Computed values

Crystal  Space group  Case  Theory  Remark  Result
Ga dangling bond back-bonded to three N atoms near the interface of SiO₂ on the polar faces of Al₀.₂₅Ga₀.₇₅N  -  0.6 Å into the Al0.25Ga0.75N from interface 1, the metal face, (0001), of Al0.25Ga0.75N against SiO2, total charge 0, reaction: among the atoms of Ga• + HF, a step that breaks F-H and forms Al-F and O-H  r²SCAN  one path at one site in one model; an end point may not be fully relaxed; not checked against measurements  initial-state energy, E_IS, with the lone neutral dangling bond and HF in the gas phase as the energy zero -0.63 eV
amorphous phase of In-Ga-Zn-O with 1:2:1 cation stoichiometry  -  Ga atom (neighbours O at 1.85, 1.88 and 1.93 Å; nearest metal Ga at 3.09 Å; 1.75 Å from the defect) with the most spin in its sphere at an O vacancy holding one H (charge 0; as H on metal; the missing O was bonded to 1 In, 2 Ga and 1 Zn; nearest metals Ga at 1.8 Å, In at 1.9 Å, Zn at 2.6 Å, Ga at 2.6 Å and In at 3.6 Å)  LAK on r2SCAN geometries  a learned potential made the glass; this form is never the stable one in HSE06  N_s↑ − N_s↓ in the atom's PAW sphere 0.090 electrons; atomic p spin population (PAW sphere) 0.088 electrons; d-orbital spin population in the atom's PAW sphere 0.006 electrons
amorphous In-Ga-Zn oxide (In:Ga:Zn = 5:1:6)  -  O atom (neighbours Zn at 2.01 Å (which has 4 O), In at 2.09 Å (4 O), In at 2.24 Å (5 O), In at 2.30 Å (6 O); 2.6 Å from the defect) at an O vacancy holding one H (charge +1; as H on metal; the missing O was bonded to 3 In and 1 Zn; nearest metals Zn at 2.0 Å, In at 2.3 Å, In at 2.4 Å, In at 2.8 Å and In at 2.8 Å)  r²SCAN  not checked against measurements; a learned potential made the glass; without the cell's charged background, about 0.2 eV higher per unit of positive charge; with the core hole its sign may differ  initial-state O 1s core-level binding energy shift relative to the O average in the defect-free film 0.65 eV; O 1s BE shift (initial state only, same atom, defective minus pristine) 0.41 eV
magnesium in place of an tungsten atom in amorphous W₃₆Si₁₄N₅₀  -  average over sites  PBEsol on r2SCAN geometries  not checked against measurements; a learned potential made the glass; the glass settled further at some sites  substitutional formation energy referenced to bulk Mg and bulk W -0.82 eV
otherwise clean AlSb(110) surface  -  reaction H2(g) + CH3* → H* + CH4(g) (exchange with a surface group; the molecule's H atom bonds to the surface group's C atom, and the rest of the molecule stays on the surface) at a surface Al atom, with an H-terminated Sb neighbour, 1.61 nm² supercell  r2SCAN+rVV10  not checked against measurements  activation energy with respect to the adsorbed reactant 1.25 eV; TS energy vs. separated reactants 1.16 eV; reverse reaction barrier relative to the adsorbed product state 1.27 eV; energetic span of the reaction path, desorption included (largest rise from any state to a later one) 1.25 eV
reaction Hf(MeCp)2(CH3)* → Hf(MeCp)(CH3)* + (MeCp)* on Hf/N-terminated HfN(100)  -  -  harmonic transition-state theory on rev-vdW-DF2  this method missed its lab check on barriers; DFT didn't follow the whole path  200 °C forward rate constant, log10(k/s⁻¹) 5.1; 300 °C forward rate constant, log10(k/s⁻¹) 6.7; 400 °C forward rate constant, log10(k/s⁻¹) 7.7; log₁₀(k_−1/s⁻¹), reverse step, per site with θ = 1 for each reacting adsorbate, T = 300 °C -1.5
3C-SiC  #216  boron–aluminum defect pair (B_C–Al_Si), 3C polytype, charge -1, spin 1/2, about C3v symmetry, nucleus: C with 4 Si at 1.87 to 1.91 Å, 2.98 Å from the atom with the most spin, mean of 3 alike  r2SCAN on HSE06 geometries  -  net spin within the atom's Voronoi cell 0.046 electrons
the aqueous cleavage of the Si-Ge bond of Si(GeH3)(OH)2-GeH3 (a cluster model of SiGe) by HF  -  no further explicit waters, etchant at 1 mol/L, an alternative to the lowest path found, dissociative path  r2SCAN-D4/SMD//B3LYP-D4  this method missed its lab check; ωB97M-V's barriers for Ge and SiGe are far above those from measured etch rates  effective activation Gibbs energy at 25 °C (maximum rise above the lowest preceding minimum, reactants included) 146.7 kJ mol⁻¹